DFT results

formula & space group & functional & remark & RPBE activation energy for H$_{2}$O dissociation from the gas phase [eV] & RPBE energy barrier for H$_{2}$O dissociation from the molecularly adsorbed state [eV] & RPBE transition-state energy for H$_{2}$O dissociation [eV] & E$_{ads}$(dissociated H$_{2}$O, adjacent fragments, RPBE) [eV] \\
\hline
CoBe$_{3}$Al$_{2}$(0001) & No. 166 & RPBE & on the Al side of (0001), nearest to Al and Co & 0.10 & 0.43 & 0.10 & -1.19 \\